First-principles data

Zn$_2$SnO$_4$ (P$_{4122}$) with a 6.25% Ti fraction on the Sn sublattice (7.7×10²⁰ cm⁻³), periodic neutral impurities, r2SCAN lattice of the undoped host, spin-orbit coupling neglected
functional: r²SCAN
remark: not checked against measurements
mean position above E$_v$ of the Ti d level in the conduction band: 3.49 eV
Ti d-band minimum in the conduction band (relative to E$_V$): 3.27 eV
maximum energy of the Ti d band within the conduction band (VBM = 0): 3.82 eV
electron occupancy of the resonant Ti d level in the CB: 0.0 %
Ti site-projected character of the CB-resonant Ti d state: 71 %